| formula | system | theory | remark | result |
|---|---|---|---|---|
| clean Si(001)-2×1 | reaction SiHCl3(g) → SiCl3* + H* (dissociative adsorption) at facing atoms of two dimer rows (bare Si and bare Si), 2.36 nm² cell | r2SCAN+rVV10 | a bare dimer is flat rather than buckled in some state | zero-point correction to the activation barrier (from the adsorbed state) -0.06 eV; zero-point correction to the transition-state energy (relative to the separated reactants) -0.05 eV; zero-point correction to the adsorption energy before reaction 0.00 eV; zero-point correction to the reaction energy (from the separated reactants to the product) 0.02 eV |
| H-terminated GaN(0001) apart from the reaction site | reaction N2H4(g) + C2H5* → N2H3* + C2H6(g) (exchange with a surface group; the molecule's H atom bonds to the surface group's C atom, and the rest of the molecule stays on the surface) at a surface Ga atom, 75% H coverage of the top-layer atoms, H bonded to a neighbouring Ga, lateral cell area 1.05 nm² | r2SCAN+rVV10 | - | zero-point correction to the activation barrier (from the adsorbed state) -0.15 eV; zero-point correction to the transition-state energy (relative to the separated reactants) -0.04 eV; zero-point correction to the adsorption energy before reaction 0.11 eV; zero-point correction to the reaction energy (from the separated reactants to the separated products) 0.02 eV |
| amorphous AlF3 | ligand transfer F* + TiCl4 → Cl* + TiFCl3, which hands Cl to a top Al atom (originally bonded to 5 F), 1.39 nm² cell | r2SCAN+rVV10 | one site of one small amorphous model | zero-point correction to the activation barrier (from the adsorbed state) -0.02 eV; zero-point correction to the transition-state energy (relative to the separated reactants) 0.00 eV; zero-point correction to the adsorption energy before reaction 0.02 eV; zero-point correction to the reaction energy (from the separated reactants to the separated products) -0.01 eV |
| β-Si₃N₄(0001) with respective NH₂ and NH surface densities of 6.0 and 6.0 nm⁻² | reaction N-H* + N-Zr(C5H5)(NMe2)2* → (N)2Zr(C5H5)(NMe2)* + HNMe2 (later ligand exchange; following N-H* + ZrCp(NMe2)3 → N-Zr(C5H5)(NMe2)2* + HNMe2; the grafted Zr is bonded to one NH of the surface), simulation box cross-sectional area: 1.50 nm2 | r2SCAN+rVV10 | - | zero-point correction to the activation barrier -0.11 eV |
| clean InP(110) | reaction H2O(g) → OH* + H* (dissociative adsorption; OH goes to the In atom and H to the P atom) at two top atoms that face each other across a trough (bare In and bare P), 1.47 nm² cell | r2SCAN+rVV10 | - | zero-point correction to the activation barrier (from the adsorbed state) -0.17 eV; zero-point correction to the transition-state energy (relative to the separated reactants) -0.08 eV; zero-point correction to the adsorption energy before reaction 0.09 eV; zero-point correction to the reaction energy (from the separated reactants to the product) -0.02 eV |
| hydroxylated anatase TiO₂(001) with 4.7 terminal OH/nm² | reaction O-H* + TiCp(NMe2)3 → O-Ti(NMe2)3* + CpH (first ligand exchange), slab model with a 1.28 nm² lateral cell | r2SCAN+rVV10 | charge probably enters the slab's conduction band, so it's sensitive to the k-mesh and method | zero-point correction to the activation barrier (from the adsorbed state) -0.15 eV; zero-point correction to the adsorption energy before reaction 0.01 eV |
| amorphous Si₂N₂O terminated with 1.7 NH₂, 3.4 OH and 3.4 NH groups per nm² | etch step (*NH)2(*O)Si(OH) + HF(g) + NH3(g) → (*NH)2(*O)SiF + H2O(g) + NH3(g) (HF replacing OH, with NH3 as the proton's relay), attack on the 1.62 Å bond of the Si with pre-reaction bonds to O (1.62, 1.66 Å) and N (1.70, 1.73 Å), in a cell of 1.18 nm² | r2SCAN+rVV10 | a proton is already shared or passed in the adsorbed state; one patch of a glass that a learned potential made; one site of one small amorphous model; the saddle covers only a later part of the step; the surface is metastable, as it has a lower form | zero-point correction to the activation barrier (from the adsorbed state) -0.02 eV |
| clean GaSb(110) | reaction Zn(C2H5)2(g) → ZnC2H5* + C2H5* (dissociative adsorption; ZnC2H5 goes to the Sb atom and C2H5 to the Ga atom) at two bonded surface atoms (bare Ga and bare Sb), 1.58 nm² cell | r2SCAN+rVV10 | - | zero-point correction to the activation barrier (from the adsorbed state) 0.00 eV; zero-point correction to the transition-state energy (relative to the separated reactants) -0.01 eV; zero-point correction to the adsorption energy before reaction -0.01 eV; zero-point correction to the reaction energy (from the separated reactants to the product) 0.02 eV |
| hydroxylated cubic bixbyite Y₂O₃(111) with 3.1 bridging OH groups per nm² | reaction O-H* + InMe3 → O-InMe2* + CH4 (first ligand exchange), slab model with a 1.94 nm² lateral cell | r2SCAN+rVV10 | - | zero-point correction to the activation barrier (from the adsorbed state) -0.13 eV; zero-point correction to the transition-state energy (relative to the separated reactants) -0.11 eV; zero-point correction to the adsorption energy before reaction 0.01 eV; zero-point correction to the reaction energy (from the separated reactants to the separated products) -0.03 eV |
| a-Al₂O₃ with 7.2 F/nm² | ligand transfer F* + HI → I* + HF, which hands I to a top Al atom (originally bonded to 2 O and 2 F), periodic surface cell, 1.11 nm² in area | r2SCAN+rVV10 | one patch of a glass that a learned potential made; the surface is metastable, as it has a lower form | zero-point correction to the activation barrier (from the adsorbed state) -0.05 eV; zero-point correction to the transition-state energy (relative to the separated reactants) -0.01 eV; zero-point correction to the adsorption energy before reaction 0.04 eV; zero-point correction to the reaction energy (from the separated reactants to the separated products) 0.06 eV |
| AlN(10-10) surface with one terminal Al-F bond per top-layer Al and one terminal N-H bond per top-layer N | etch step *Al + *NH2 + HF(g) → *Al-F + NH3(g) (HF turning NH2 into NH3; once the site has reacted with 1 HF), simulation box with 0.93 nm² in-plane area | r2SCAN+rVV10 | the saddle covers only a later part of the step | zero-point correction to the activation barrier (from the adsorbed state) -0.06 eV; zero-point correction to the transition-state energy (relative to the separated reactants) 0.02 eV |
| hydroxylated rutile SnO₂(110) with terminal OH at 4.7 nm⁻² and bridging OH at 4.7 nm⁻² | reaction O-ZnMe* + H2O → O-Zn(OH)* + CH4 (co-reactant's ligand exchange; following O-H* + ZnMe2 → O-ZnMe* + CH4; the grafted Zn is bonded to one O and one OH of the surface), slab model with a 1.29 nm² lateral cell | r2SCAN+rVV10 | sensitive to the slab's thickness | zero-point correction to the activation barrier (from the adsorbed state) -0.10 eV; zero-point correction to the transition-state energy (relative to the separated reactants) 0.00 eV; zero-point correction to the adsorption energy before reaction 0.10 eV |
| hydroxylated α-cristobalite SiO₂(101) (single silanols, 4.9 OH/nm²) | reaction O-H* + BCl3 + pyridine → O-BCl2* + pyridine·HCl (first ligand exchange), simulation box cross-sectional area: 1.63 nm2 | r2SCAN+rVV10 | the saddle covers only a later part of the step | zero-point correction to the activation barrier (from the start of the path) -0.02 eV; zero-point correction to the transition-state energy (relative to the separated reactants) 0.12 eV |
| Ge(100)(2×1) with two F atoms per dimer (one on each Ge) | etch step (*Ge)2(*GeF)GeF + Cl2(g) → (*Ge)2GeClF + *GeClF (Cl2 breaking the Ge-Ge dimer bond), simulation box with 1.28 nm² in-plane area | r2SCAN+rVV10 | a state is metallic, and so sensitive to the k-mesh | zero-point correction to the activation barrier (from the adsorbed state) -0.03 eV; zero-point correction to the transition-state energy (relative to the separated reactants) -0.01 eV |
| a-InGaZnO₄ at a surface coverage of 6.9 OH/nm² | reaction O-H* + InCp → O-In* + CpH (first ligand exchange), simulation box cross-sectional area: 1.16 nm2 | r2SCAN+rVV10 | one patch of a glass that a learned potential made | zero-point correction to the activation barrier (from the adsorbed state) -0.15 eV; zero-point correction to the transition-state energy (relative to the separated reactants) -0.13 eV; zero-point correction to the reaction energy (from the separated reactants to the separated products) -0.02 eV |
| clean NiO(100) surface | etch step NF3(g) → F (on 1 Ni) + NF2 (on 1 Ni) (NF3 breaking its N-F bond), periodic surface cell, 1.38 nm² in area | r2SCAN+rVV10 | no Hubbard U | zero-point correction to the activation barrier (from the adsorbed state) -0.05 eV; zero-point correction to the transition-state energy (relative to the separated reactants) -0.02 eV; zero-point correction to the adsorption energy before reaction 0.03 eV; zero-point correction to the reaction energy (from the separated reactants to the product) -0.02 eV |
| clean (001) surface of germanium with 2×1 periodicity | reaction Si2H6(g) → Si2H5* + H* (dissociative adsorption; Si2H5 goes to the Ge atom and H to the B atom) at the two atoms of one dimer (bare Ge and bare B), slab model with a 2.56 nm² lateral cell | r2SCAN+rVV10 | - | zero-point correction to the activation barrier (from the adsorbed state) -0.04 eV; zero-point correction to the transition-state energy (relative to the separated reactants) -0.02 eV; zero-point correction to the adsorption energy before reaction 0.02 eV |
| ZrO₂(001) (monoclinic, clean surface) | etch step *ZrBr + HBr(g) → *ZrBr-Br + H (on 1 O), where Br is shared with Zr (HBr splitting its H-Br bond; once the site has reacted with 1 HBr), simulation box with 1.07 nm² in-plane area | r2SCAN+rVV10 | the saddle may be that of another motion; the surface is metastable, as it has a lower form | zero-point correction to the activation barrier (from the adsorbed state) -0.02 eV; zero-point correction to the transition-state energy (relative to the separated reactants) 0.02 eV |
| clean (10-10)-oriented InN surface | reaction NH2N(CH3)2(g) → NH2* + N(CH3)2* (dissociative adsorption; NH2 goes to the In atom and N(CH3)2 to the N atom) at two bonded surface atoms (bare In and bare N), slab model with a 1.61 nm² lateral cell | r2SCAN+rVV10 | a carrier lies partly on the slab's underside | zero-point correction to the activation barrier (from the adsorbed state) -0.06 eV; zero-point correction to the transition-state energy (relative to the separated reactants) 0.03 eV; zero-point correction to the adsorption energy before reaction 0.09 eV; zero-point correction to the reaction energy (from the separated reactants to the product) 0.00 eV |
| clean (001) surface of germanium with 2×1 periodicity | reaction NH3(g) → NH2* + H* (dissociative adsorption; NH2 goes to the Ge atom and H to the Sn atom) at the two atoms of one dimer (bare Ge and bare Sn), slab model with a 2.56 nm² lateral cell | r2SCAN+rVV10 | - | zero-point correction to the activation barrier (from the adsorbed state) -0.22 eV; zero-point correction to the transition-state energy (relative to the separated reactants) -0.10 eV; zero-point correction to the adsorption energy before reaction 0.13 eV; zero-point correction to the reaction energy (from the separated reactants to the product) -0.07 eV |
| clean Al(111) surface | etch step CH3F(g) → CH3 (on 1 Al) + F (on 1 Al) (CH3F breaking its C-F bond), periodic surface cell, 1.10 nm² in area | r2SCAN+rVV10 | - | zero-point correction to the activation barrier (from the adsorbed state) -0.10 eV; zero-point correction to the transition-state energy (relative to the separated reactants) -0.07 eV; zero-point correction to the adsorption energy before reaction 0.03 eV; zero-point correction to the reaction energy (from the separated reactants to the product) -0.06 eV |
| Au(111) clean surface | reaction AlMe3 → AlMe2* + Me* (dissociative adsorption), slab model with a 1.16 nm² lateral cell | r2SCAN+rVV10 | - | zero-point correction to the activation barrier (from the adsorbed state) -0.01 eV; zero-point correction to the transition-state energy (relative to the separated reactants) 0.05 eV; zero-point correction to the adsorption energy before reaction 0.05 eV; zero-point correction to the reaction energy (from the separated reactants to the product) 0.04 eV |
| W(110) bearing 0.9 terrace F per nm² | etch step *WOF + *F → WOF2(g) (the W is an adatom, and takes F from the terrace), periodic surface cell, 1.13 nm² in area | r2SCAN+rVV10 | - | zero-point correction to the activation barrier 0.00 eV |
| (001) surface of monoclinic HfO₂, hydroxylated with 7.6 bridging OH per nm² | reaction O-H* + O-Ta(NtBu)(NEt2)2* → (O)2Ta(NtBu)(NEt2)* + HNEt2 (later ligand exchange; following O-H* + Ta(NtBu)(NEt2)3 → O-Ta(NtBu)(NEt2)2* + HNEt2; the grafted Ta is bonded to two O and one OH of the surface), simulation box cross-sectional area: 1.06 nm2 | r2SCAN+rVV10 | - | zero-point correction to the activation barrier -0.12 eV; zero-point correction to the reaction energy (to the separated products) -0.01 eV |